Computed values

We ran B2GP-PLYP-D3(BJ)//ωB97X-D3(BJ) on the gas-phase dissociative ionization e⁻ + SiH2(NCMe) → SiH(NCMe) + H⁺ + 2 e⁻ (NCMe: acetonitrile) (remark: not checked against measurements) and found that its 0 K thermochemical limit for the reaction is 16.65 eV.
When the gas-phase dissociative electron attachment e⁻ + FeOF → FeO + F⁻ is calculated with B2GP-PLYP-D3(BJ)//ωB97X-D3(BJ) (remark: not checked against measurements; a ground state's spin is unsure), the 0 K thermochemical limit for the reaction is 2.29 eV.
When the gas-phase dissociative ionization e⁻ + AsO2(OH) → AsO(OH) + O⁺ + 2 e⁻ is calculated with CCSD(T)//ωB97X-D3(BJ) (remark: not checked against measurements), the 0 K thermochemical limit for the reaction is 16.46 eV.
We ran PBE0-D3(BJ)//ωB97X-D3(BJ) on the gas-phase dissociative electron attachment e⁻ + IrCp(NCMe) → IrCp⁻ + MeCN (NCMe: acetonitrile) (remark: not checked against measurements) and found that its 0 K thermochemical limit for the reaction is 0.80 eV.
When the gas-phase ion-pair formation e⁻ + ZnEtF → ZnF⁻ + C2H5⁺ + e⁻ is calculated with ωB97M-V//ωB97X-D3(BJ) (remark: not checked against measurements), the 0 K thermochemical limit for the reaction is 9.04 eV.
We ran B2GP-PLYP-D3(BJ)//ωB97X-D3(BJ) on the electron-attachment-induced cleavage of vapor-phase SnF3I into neutral SnF3 and the atomic iodine anion (remark: not checked against measurements) and found that its 0 K thermochemical limit for the reaction is -0.40 eV.
We ran B2GP-PLYP-D3(BJ)//ωB97X-D3(BJ) on the gas-phase dissociative electron attachment e⁻ + SiMe(SiH3) → Si(SiH3) + CH3⁻ (remark: not checked against measurements) and found that its 0 K thermochemical limit for the reaction is 3.02 eV.
We ran r²SCAN-D4//ωB97X-D3(BJ) on the gas-phase ion-pair formation e⁻ + InHMeCl → InMeCl⁺ + H⁻ + e⁻ (remark: not checked against measurements) and found that its 0 K thermochemical limit for the reaction is 9.12 eV.
We ran B2GP-PLYP-D3(BJ)//ωB97X-D3(BJ) on the gas-phase DI channel e⁻ + InOI → 2e⁻ + InI⁺ + O (remark: not checked against measurements) and found that its 0 K thermochemical limit for the reaction is 11.11 eV.
We ran CCSD(T)//ωB97X-D3(BJ) on the gas-phase dissociative electron attachment e⁻ + Ti(OH)4 → Ti(OH)3 + OH⁻ (remark: not checked against measurements) and found that its 0 K thermochemical limit for the reaction is 2.80 eV.
We ran ωB97M-V//ωB97X-D3(BJ) on the gas-phase ion-pair formation e⁻ + IrMeF → IrF⁻ + CH3⁺ + e⁻ (remark: not checked against measurements; a ground state's spin is unsure) and found that its 0 K thermochemical limit for the reaction is 10.88 eV.
When the gas-phase dissociative ionization e⁻ + SiFBr2I → SiBr2I + F⁺ + 2 e⁻ is calculated with r²SCAN-D4//ωB97X-D3(BJ) (remark: not checked against measurements), the 0 K thermochemical limit for the reaction is 23.66 eV.
When the gas-phase dissociative electron attachment e⁻ + CuCl(CNMe) → CuCl⁻ + CNMe (CNMe: methyl isocyanide) is calculated with r²SCAN-D4//ωB97X-D3(BJ) (remark: not checked against measurements), the 0 K thermochemical limit for the reaction is 1.11 eV.
We ran r²SCAN-D4//ωB97X-D3(BJ) on the electron-attachment-induced fragmentation of vapor-phase CF3OCF3 into CF3OCF2⁻ and neutral F (parent molecule: bis(trifluoromethyl) ether) (remark: not checked against measurements) and found that its 0 K thermochemical limit for the reaction is 3.23 eV.
We ran B2GP-PLYP-D3(BJ)//ωB97X-D3(BJ) on dissociative electron capture by ScH2(NH2) in the gas phase giving ScH2 + NH2⁻ (remark: not checked against measurements) and found that its 0 K thermochemical limit for the reaction is 3.77 eV.
We ran r²SCAN-D4//ωB97X-D3(BJ) on the gas-phase dissociative electron attachment e⁻ + ZrCl3(dmp) → ZrCl2(dmp)⁻ + Cl (dmp: 3-dimethylaminopropyl) (remark: not checked against measurements) and found that its 0 K thermochemical limit for the reaction is 4.56 eV.
When the gas-phase ion-pair dissociation e⁻ + BaH2 → BaH⁺ + H⁻ + e⁻ is calculated with CCSD(T)//ωB97X-D3(BJ) (remark: not checked against measurements), the 0 K thermochemical limit for the reaction is 6.43 eV.
We ran CCSD(T)//ωB97X-D3(BJ) on the gas-phase dissociative ionization e⁻ + AlCl3(C2H4) → AlCl2(C2H4)⁺ + Cl + 2 e⁻ (remark: not checked against measurements) and found that its 0 K thermochemical limit for the reaction is 11.60 eV.
When dissociative ionization of gaseous NHBr into NH + Br⁺ + 2 e⁻ by electron impact is calculated with B2GP-PLYP-D3(BJ)//ωB97X-D3(BJ) (remark: not checked against measurements), the 0 K thermochemical limit for the reaction is 13.70 eV.
We ran PBE0-D3(BJ)//ωB97X-D3(BJ) on the electron-attachment-induced cleavage of vapor-phase CO(OH)2 into neutral HOCO2 and the atomic hydrogen anion (parent molecule: carbonic acid) (remark: not checked against measurements) and found that its 0 K thermochemical limit for the reaction is 3.86 eV.
When the gas-phase dissociative electron attachment e⁻ + Mg(vinyl)2 → Mg(vinyl)⁻ + C2H3 is calculated with B2GP-PLYP-D3(BJ)//ωB97X-D3(BJ) (remark: not checked against measurements), the 0 K thermochemical limit for the reaction is 2.14 eV.
We ran B2GP-PLYP-D3(BJ)//ωB97X-D3(BJ) on the gas-phase DI channel e⁻ + NbBr2 → 2e⁻ + NbBr⁺ + Br (remark: not checked against measurements) and found that its 0 K thermochemical limit for the reaction is 11.49 eV.
We ran ωB97M-V//ωB97X-D3(BJ) on the gas-phase DI channel e⁻ + BF2(NH2) → 2e⁻ + BF(NH2)⁺ + F (remark: not checked against measurements) and found that its 0 K thermochemical limit for the reaction is 14.39 eV.
We ran r²SCAN-D4//ωB97X-D3(BJ) on the electron-attachment-induced fragmentation of vapor-phase GaHF2 into GaF2⁻ and neutral H (remark: not checked against measurements) and found that its 0 K thermochemical limit for the reaction is 0.51 eV.